{"formula": "amorphous SiO2 with 4.1 OH/nm²", "case": "reaction O-H* + benzaldehyde → O-(benzaldehyde·H)*, 1.45 nm² of surface per supercell", "xc": "r2SCAN+rVV10", "remark": "this method missed its lab check on barriers; one patch of a glass that a learned potential made; the slab has a lower form", "reaction barrier from the adsorbed state [eV]": 1.45, "ETS − E(separated reactants) [eV]": 0.11}